DFT results

Within r2SCAN meta-GGA, an O atom (bonded to 1 In and 3 Zn; 3.94 Å from the defect) at an O vacancy (charge 0; the missing O was bonded to 2 In and 1 Zn; nearest metals Zn at 1.2 Å, In at 1.9 Å, In at 2.1 Å, Zn at 3.2 Å and Zn at 3.4 Å) in amorphous In-Zn oxide (In:Zn = 1:3) (remark: not checked against measurements; a learned potential made the glass; with the core hole its sign may differ) is found to have an O 1s BE shift (initial state only) vs. mean O BE of the defect-free film of 0.15 eV and a defect-induced initial-state shift in the O 1s binding energy of the same atom of -0.03 eV.

Within r2SCAN meta-GGA, an O atom (bonded to 4 In; to 3 In without the defect; 3.09 Å from the defect) at interstitial H (charge -1; as H on metal; nearest metals Zn at 1.7 Å, In at 1.9 Å, Zn at 2.9 Å, Zn at 3.3 Å and Zn at 3.4 Å) in indium zinc oxide (amorphous, 1 In per 1 Zn) (remark: not checked against measurements; a learned potential made the glass; usually not the lowest form at this charge; includes a lasting rearrangement of the glass; without the cell's charged background, about 0.2 eV higher per unit of positive charge; with the core hole its sign may differ) is found to have an O 1s BE shift (initial state only) vs. mean O BE of the defect-free film of 0.18 eV and a defect-induced initial-state shift in the O 1s binding energy of the same atom of -0.03 eV.